DFT results

| crystal | symmetry | method | result |
|---|---|---|---|
| rhombohedral diboron trisulfide (B₂S₃) | #167 | r²SCAN+rVV10 | electron effective mass in the ab plane 0.28 m0; effective mass of electrons along the crystallographic c axis 2.4 m0 |
| monoclinic C₆H₁₄N₈O₂ | #15 | r²SCAN+rVV10 | a-axis electron effective mass 3.5 m0; conduction-band effective mass normal to the (001) plane 35 m0; conduction-band effective mass along b 40 m0 |
| BaTaAsO6 | P312 | r²SCAN | electron effective mass in the ab plane 0.52 m0; effective mass of electrons along the crystallographic c axis 2.0 m0 |
| monoclinic Br3 Cd1 P1 Zn2 | #6 | r²SCAN+rVV10 | effective electron mass at 11° to the [101] direction 0.24 m0; conduction-band effective mass along b 0.27 m0; effective electron mass at 11° to the [10−1] direction 0.28 m0 |
| orthorhombic Ag2 F4 H1 Na1 | #42 | r²SCAN | effective mass of electrons along the crystallographic c axis 0.48 m0; a-axis electron effective mass 0.54 m0; conduction-band effective mass along b 0.67 m0 |
| tetragonal Ag2 Ba1 O4 | #88 | r²SCAN | electron effective mass in the ab plane 14 m0; effective mass of electrons along the crystallographic c axis 6.0 m0 |
| tetragonal barium diselenide (BaSe₂) | #141 | r²SCAN+rVV10 | electron effective mass in the ab plane 0.64 m0; effective mass of electrons along the crystallographic c axis 0.22 m0 |
| triclinic C₁₅H₁₉NO₄ | #2 | r²SCAN+rVV10 | effective electron mass at 14° to the [011] direction 8.3 m0; effective electron mass at 3° to the [1−11] direction 18 m0; me* at 22° from the (100) plane normal 36 m0 |
| Ce2O(PO4)2 | Cmce | r²SCAN | a-axis electron effective mass 27 m0 |
| triclinic Ag2 As1 P1 S4 | #1 | r²SCAN+rVV10 | effective electron mass at 19° to the [111] direction 0.68 m0; effective electron mass at 22° to the a direction 1.2 m0; effective electron mass at 11° to the [01−1] direction 1.2 m0 |
| monoclinic Ba2 Na3 Se6 U1 | #12 | r²SCAN+rVV10 | conduction-band effective mass along b 4.7 m0; a-axis electron effective mass 9.0 m0 |
| triclinic Cl2 Li1 | #2 | r²SCAN+rVV10 | effective electron mass at 24° to the [111] direction 0.68 m0; me* at 24° from the (100) plane normal 23 m0 |